Simulation summary

Compound, Space group, Case, Method, Result
SrPdSb, #194, -, LDA (VWN), density of states N(E) averaged over approximately E_F ± 0.2 eV 0.814 states/eV per atom
CdCo2P2, I4/mmm, +0.75% biaxial strain in the (100) plane, HSE06, density of states N(E) averaged over approximately E_F ± 0.2 eV 0.288 states/eV per atom; strain-induced change in total energy 1.257 meV atom⁻¹; avg. in-plane stress (+ = tension) 2.071 GPa
LaIrZn, #187, -, PBEsol, density of states N(E) averaged over approximately E_F ± 0.2 eV 0.462 states/eV per atom; average v_F 4.219 10⁵ m/s; C11 144.3 GPa; C12 149.3 GPa; C13 67.21 GPa; C33 110.1 GPa
Ta2ZrWC2, #156, on the lattice of Ta2NbWC2, PBEsol, density of states N(E) averaged over approximately E_F ± 0.2 eV 0.328 states/eV per atom; Drude plasma energy ħω_p averaged over directions 2.466 eV; basal-plane Drude plasma energy ħω_p 2.636 eV; intraband plasma energy for polarisation parallel to the c axis 2.085 eV; directionally averaged resistivity–mean free path product 26.23 10⁻¹⁶ Ω m²; basal-plane resistivity scaling figure of merit (ρ_0λ) 23.08 10⁻¹⁶ Ω m²
Sc2Ni2Zn, Immm, -, WC, density of states N(E) averaged over approximately E_F ± 0.2 eV 0.654 states/eV per atom
RhNiCuAl3, #38, -, r2SCAN+rVV10, density of states N(E) averaged over approximately E_F ± 0.2 eV 0.341 states/eV per atom
YRuSi, P-6m2, -, HSE06, density of states N(E) averaged over approximately E_F ± 0.2 eV 0.598 states/eV per atom; average v_F 4.747 10⁵ m/s
WAg2Cu, #139, on the lattice of WRh2Cu, r2SCAN+SOC, density of states N(E) averaged over approximately E_F ± 0.2 eV 0.679 states/eV per atom; average v_F 2.912 10⁵ m/s
ZrV2B2, I4/mmm, -, HSE06, density of states N(E) averaged over approximately E_F ± 0.2 eV 0.309 states/eV per atom
InAl3N3As, #160, -, LDA, density of states N(E) averaged over approximately E_F ± 0.2 eV 0.147 states/eV per atom
NbRh7, #225, -, WC, density of states N(E) averaged over approximately E_F ± 0.2 eV 1.007 states/eV per atom
In5N2P2As, #160, "+2.4% biaxial strain in the (0001) plane, other dimensions held", HSE06, density of states N(E) averaged over approximately E_F ± 0.2 eV 0.057 states/eV per atom; strain-induced change in total energy 13.26 meV atom⁻¹; avg. in-plane stress (+ = tension) 3.856 GPa
ZrAlZn, #107, -, N12, density of states N(E) averaged over approximately E_F ± 0.2 eV 0.562 states/eV per atom; average v_F 4.796 10⁵ m/s
ZrVB4, #191, -, rVV10, density of states N(E) averaged over approximately E_F ± 0.2 eV 0.331 states/eV per atom
YSi2, P6/mmm, +3.6% uniaxial strain along [1-100], SCAN+rVV10, density of states N(E) averaged over approximately E_F ± 0.2 eV 0.459 states/eV per atom; average v_F 7.629 10⁵ m/s; longitudinal stress in uniaxial tension (+) or compression (−) -2.031 GPa
B19 MoPt, -, -2.4% biaxial strain in the (010) plane, LDA, density of states N(E) averaged over approximately E_F ± 0.2 eV 0.785 states/eV per atom; average v_F 3.445 10⁵ m/s; strain-induced change in total energy 34.93 meV atom⁻¹; avg. in-plane stress (+ = tension) -15.75 GPa
MgRhCuZn, Pmmm, -, HSE06, density of states N(E) averaged over approximately E_F ± 0.2 eV 0.223 states/eV per atom; average v_F 7.688 10⁵ m/s
HfGe2, Cmcm, +1% uniaxial strain along [001], mTASK, density of states N(E) averaged over approximately E_F ± 0.2 eV 0.234 states/eV per atom
AuGa5, P-62m, -, r2SCAN+SOC, density of states N(E) averaged over approximately E_F ± 0.2 eV 0.335 states/eV per atom
Fe2CuAl3, P4/mmm, -, WC, density of states N(E) averaged over approximately E_F ± 0.2 eV 0.818 states/eV per atom; spin polarisation in the vicinity of the Fermi level -13.33 %; maximum local spin moment 0.090 μB
TiOsIrIn, #216, -, r2SCAN, density of states N(E) averaged over approximately E_F ± 0.2 eV 0.200 states/eV per atom; average v_F 1.642 10⁵ m/s; polycrystalline shear modulus in the Voigt-Reuss-Hill approximation 114.5 GPa; VRH Young's modulus 296.1 GPa; C11 364.4 GPa; C12 174.8 GPa
Co2Si, #189, -, r2SCAN, density of states N(E) averaged over approximately E_F ± 0.2 eV 0.224 states/eV per atom; spin polarisation in the vicinity of the Fermi level -0.31 %; maximum local spin moment 1.405 μB
Ca3ZnAl3Sn2, P-62m, -, PBEsol, density of states N(E) averaged over approximately E_F ± 0.2 eV 0.363 states/eV per atom; polycrystalline shear modulus in the Voigt-Reuss-Hill approximation 36.68 GPa; VRH Young's modulus 89.91 GPa; C11 99.28 GPa; C12 35.74 GPa; C13 33.58 GPa
Sc2Cd, #194, -, HSE06, density of states N(E) averaged over approximately E_F ± 0.2 eV 0.231 states/eV per atom; polycrystalline shear modulus in the Voigt-Reuss-Hill approximation 49.29 GPa; VRH Young's modulus 119.2 GPa; C11 135.0 GPa; C12 50.15 GPa; C13 25.90 GPa
MoNb2S6, #148, -, rVV10+SOC, density of states N(E) averaged over approximately E_F ± 0.2 eV 0.576 states/eV per atom
δ-AuSn, -, "+3% uniaxial strain along [1-100], other dimensions held", TM, density of states N(E) averaged over approximately E_F ± 0.2 eV 0.343 states/eV per atom; average v_F 11.20 10⁵ m/s; strain-induced change in total energy 5.629 meV atom⁻¹; longitudinal stress in uniaxial tension (+) or compression (−) 3.423 GPa
Pd5Sn, C2/m, -3% biaxial strain in the (010) plane, HSE06, density of states N(E) averaged over approximately E_F ± 0.2 eV 0.352 states/eV per atom; strain-induced change in total energy 17.12 meV atom⁻¹; avg. in-plane stress (+ = tension) -6.655 GPa
TiNbGaAl, #47, -1% biaxial strain in the (100) plane, AM05, density of states N(E) averaged over approximately E_F ± 0.2 eV 0.571 states/eV per atom; average v_F 4.743 10⁵ m/s
Mg2YFe2, #139, -, PBEsol, density of states N(E) averaged over approximately E_F ± 0.2 eV 0.639 states/eV per atom; spin polarisation in the vicinity of the Fermi level -19.67 %; maximum local spin moment 1.812 μB
MnFe2Co3, #123, +2.4% biaxial strain in the (110) plane, HSE06, density of states N(E) averaged over approximately E_F ± 0.2 eV 0.271 states/eV per atom; spin polarisation in the vicinity of the Fermi level -24.03 %; maximum local spin moment 3.769 μB; strain-induced change in total energy 13.58 meV atom⁻¹; avg. in-plane stress (+ = tension) 6.722 GPa
CaAgO2, #123, -, r2SCAN, density of states N(E) averaged over approximately E_F ± 0.2 eV 0.150 states/eV per atom; average v_F 8.333 10⁵ m/s
IrNi, #59, -, r2SCAN, density of states N(E) averaged over approximately E_F ± 0.2 eV 1.133 states/eV per atom; average v_F 3.008 10⁵ m/s; Drude plasma energy ħω_p averaged over directions 5.527 eV; directionally averaged resistivity–mean free path product 6.877 10⁻¹⁶ Ω m²